crystal & theory & remark & ε$_{s}$ \\
\hline
amorphous ZrO$_{2}$-La$_{2}$O$_{3}$-HfO$_{2}$ (23.5 mol% HfO$_{2}$ and 17.6 mol% La$_{2}$O$_{3}$, balance ZrO$_{2}$) & r2SCAN & a learned potential made the glass & 24.4 \\